First-principles data

[vdW-DF2] CsK2I3 in P-3m1, No. 164: calculated minimum vertical band gap = 3.429 eV
[r2SCAN+rVV10] Cr2Mn in Cmcm, -1.6% biaxial strain in the (010) plane: electronic DOS in a window of about ±0.2 eV centered on the Fermi energy = 1.059 states/eV per atom, energy difference ΔE with respect to the unstrained lattice = 9.183 meV atom⁻¹, direction-averaged in-plane stress σ_ip (positive for tension) = -8.655 GPa
[PBEsol] LiFeF6 in R-3, +5.4% shear strain between [0001] and [11-20]: maximum site-projected spin moment = 2.216 μ_B, energy difference ΔE with respect to the unstrained lattice = 1.864 meV atom⁻¹, shear stress = 0.927 GPa
[r2SCAN] Sc5Pd in C2/m, No. 12: electronic DOS in a window of about ±0.2 eV centered on the Fermi energy = 1.236 states/eV per atom
[HSE06] W3Ti in Fm-3m, No. 225: calculated E_g = 0.00 eV
[r2SCAN] ZnCd3S2Te2 in Cm, No. 8 (remark: doubtful): ε(0) = 10.7
[PBEsol] SiSO in I212121, No. 24: calculated E_g = 3.38 eV
[vdW-DF-cx] MgZn2F6 in P-31m, No. 162, at a pressure of 16 GPa: calculated minimum vertical band gap = 5.530 eV
[MS-PBEl] CsCaSbBr6 in P312, No. 149: m_e* = 1.56 m_0
[HISS] AgHf2Ti in P4/mmm, No. 123: calculated E_g = 0.00 eV
[SevenNet-l3i5 (machine-learned potential)] BaPtZn in P63/mmc, No. 194: V/N = 26.7 A^3/atom
[r2SCAN+rVV10] Hf2GeS4Se2 in Cm, -0.5% uniaxial strain along [010]: energy difference ΔE with respect to the unstrained lattice = 0.247 meV atom⁻¹, uniaxial normal stress (compression negative) = -0.676 GPa